Simulation summary

[hybrid DFT (HSE06)] a-InGaZnO₄, Ru at an interstitial site, site-averaged (remark: this method failed its lab check; a learned potential made the glass; often metastable): E(+2/+1) - E_VBM = 3.11 eV, E_CBM - E(+2/+1) = -0.35 eV, E(+1/0) - E_VBM = 3.11 eV, E_CBM - E(+1/0) = -0.36 eV, E(+2/0) - E_VBM = 3.11 eV, E_CBM - E(+2/0) = -0.35 eV
[r2SCAN with HSE06's shift] a-Zr-Y-O (cation ratio Zr:Y = 67:33) (remark: a learned potential made the glass): calculated Tauc gap = 5.146 eV, refractive index (633 nm) = 2.115
[r2SCAN+rVV10] amorphous Zr35Hf25La25Ti15 oxide (remark: a learned potential made the glass): harmonic heat capacity at 500 K = 0.435 kJ/(kg K), harmonic heat capacity at 600 K = 0.448 kJ/(kg K)
[r2SCAN with HSE06's shift] a-Si₀.₇₁₇C₀.₂₈₃:H (8 at.% H, 2.214 g/cc) (remark: a learned potential made the glass; this method failed a lab check: refractive index): refractive index (633 nm) = 3.516
[r2SCAN+rVV10] a-SiN₀.₅₁₅ (2.551 g/cc) (remark: a learned potential made the glass; this method failed its lab check; its conductivities tend to be low): 100 K thermal conductivity by the Allen-Feldman (AF) method = 0.431 W/m-K, 150 K thermal conductivity by the Allen-Feldman (AF) method = 0.628 W/m-K, 200 K thermal conductivity by the Allen-Feldman (AF) method = 0.757 W/m-K, 250 K thermal conductivity by the Allen-Feldman (AF) method = 0.842 W/m-K, 400 K thermal conductivity by the Allen-Feldman (AF) method = 0.968 W/m-K, 500 K thermal conductivity by the Allen-Feldman (AF) method = 1.01 W/m-K
[r2SCAN+rVV10] a-IGTO (In:Ga:Sn = 63:29:8) (remark: a learned potential made the glass): k_min(300 K) in the Cahill-Pohl model = 0.93 W/m-K, κ_min (Cahill-Pohl, high-T limit) = 1.0 W/m-K, longitudinal sound speed cL = 5.10 km/s, vT = 2.57 km/s
[r2SCAN+rVV10] a-Sn-Ge-W-Al-O (cation ratio Sn:Ge:W:Al = 50:28:17:5) (remark: a learned potential made the glass): density = 5.74 g/cc
[r2SCAN+rVV10] amorphous Ge30Se36Te34 (remark: a learned potential made the glass): harmonic heat capacity at 100 K = 0.194 kJ/(kg K), harmonic heat capacity at 150 K = 0.226 kJ/(kg K), harmonic heat capacity at 200 K = 0.241 kJ/(kg K), harmonic heat capacity at 250 K = 0.250 kJ/(kg K), harmonic heat capacity at 300 K = 0.255 kJ/(kg K), harmonic heat capacity at 400 K = 0.260 kJ/(kg K)
[r2SCAN+rVV10] amorphous germanium-antimony-tellurium-selenium (31 at.% Ge, 23 at.% Sb, 21 at.% Te and 25 at.% Se) (remark: a learned potential made the glass; this method failed its lab check; its conductivities tend to be low): 600 K thermal conductivity by the Allen-Feldman (AF) method = 0.170 W/m-K
[r2SCAN+rVV10] a-Zn-Mg-In-O (cation ratio Zn:Mg:In = 69:17:14) (remark: a learned potential made the glass): density = 5.355 g/cc, Young's modulus (Y) = 97.127 GPa, average cation coordination number = 4.309, bond length (mean) = 2.011 Å, ΔEf = -1.775 eV atom⁻¹
[hybrid DFT (HSE06)] a-Mg₂₀.₇Si₂₀.₇O₅₁.₆N₇ (remark: a learned potential made the glass): calculated band gap including tail states = 4.604 eV
[r2SCAN+rVV10] amorphous In74Al13Hf13 oxide (remark: a learned potential made the glass; this method failed its lab check; its conductivities tend to be low): 100 K thermal conductivity by the Allen-Feldman (AF) method = 0.422 W/m-K, 150 K thermal conductivity by the Allen-Feldman (AF) method = 0.562 W/m-K, 200 K thermal conductivity by the Allen-Feldman (AF) method = 0.663 W/m-K, 250 K thermal conductivity by the Allen-Feldman (AF) method = 0.733 W/m-K, 400 K thermal conductivity by the Allen-Feldman (AF) method = 0.842 W/m-K, 500 K thermal conductivity by the Allen-Feldman (AF) method = 0.874 W/m-K
[DFT (r2SCAN)] a-Hf-Ba-Zr-Si-O (cation ratio Hf:Ba:Zr:Si = 60:27:7:6) (remark: a learned potential made the glass): ε(0) = 15.719
[r2SCAN+rVV10] amorphous germanium-tellurium-selenium (18 at.% Ge, 12 at.% Te and 70 at.% Se) (remark: a learned potential made the glass): optical dielectric constant = 7.78, static permittivity εs = 11.2
[r2SCAN+rVV10] amorphous germanium-antimony-selenium-sulfur (41 at.% Ge, 7 at.% Sb, 28 at.% Se and 24 at.% S) (remark: a learned potential made the glass): density = 4.279 g/cc, Young's modulus (Y) = 27.304 GPa, average atomic coordination = 2.923, bond length (mean) = 2.442 Å, ΔEf = -0.153 eV atom⁻¹
[DFT (r2SCAN)] zirconium-tungsten-iridium metallic glass (67 at.% Zr, 28 at.% W and 5 at.% Ir) (remark: a learned potential made the glass; some cells are partly ordered): electrical resistivity at 300 K from the Kubo-Greenwood formula = 153 μΩ cm
[r2SCAN+rVV10] amorphous Si79Al21 oxynitride with 62% N (remark: a learned potential made the glass): density = 2.887 g/cc, Young's modulus (Y) = 184.380 GPa, average cation coordination number = 4.061, bond length (mean) = 1.739 Å, ΔEf = -1.748 eV atom⁻¹
[r2SCAN+rVV10] a-Hf-Ta-O (cation ratio Hf:Ta = 51:49) (remark: a learned potential made the glass): harmonic heat capacity at 500 K = 0.332 kJ/(kg K), harmonic heat capacity at 600 K = 0.343 kJ/(kg K)
[r2SCAN with HSE06's shift] amorphous germanium-silicon-arsenic-selenium (22 at.% Ge, 7 at.% Si, 11 at.% As and 60 at.% Se) (remark: a learned potential made the glass; this method failed a lab check: Tauc gap, between like materials): calculated Tauc gap = 1.600 eV
[r2SCAN+rVV10] a-Ta-Ga-O (cation ratio Ta:Ga = 58:42) (remark: a learned potential made the glass): average Born effective charge of Ga = 3.26 e, average Born effective charge of O = -2.25 e, average Born effective charge of Ta = 5.75 e
[r2SCAN+rVV10] amorphous In70Mg20Sn10 oxide (remark: a learned potential made the glass): density = 6.22 g/cc
[r2SCAN with HSE06's shift] amorphous Ge39Sb20Te41 (remark: a learned potential made the glass): refractive index (1550 nm) = 4.875
[r2SCAN+rVV10] amorphous gallium-germanium-selenium-sulfur (23 at.% Ga, 10 at.% Ge, 54 at.% Se and 13 at.% S) (remark: a learned potential made the glass; this method failed its lab check; its conductivities tend to be low): 100 K thermal conductivity by the Allen-Feldman (AF) method = 0.158 W/m-K, 150 K thermal conductivity by the Allen-Feldman (AF) method = 0.170 W/m-K, 200 K thermal conductivity by the Allen-Feldman (AF) method = 0.175 W/m-K, 250 K thermal conductivity by the Allen-Feldman (AF) method = 0.178 W/m-K, 400 K thermal conductivity by the Allen-Feldman (AF) method = 0.182 W/m-K, 500 K thermal conductivity by the Allen-Feldman (AF) method = 0.182 W/m-K
[r2SCAN+rVV10] a-Zr-Mg-Ta-Si-O (cation ratio Zr:Mg:Ta:Si = 43:23:22:12) (remark: a learned potential made the glass): density = 5.556 g/cc, Young's modulus (Y) = 116.091 GPa, average cation coordination number = 5.751, bond length (mean) = 2.041 Å, ΔEf = -3.296 eV atom⁻¹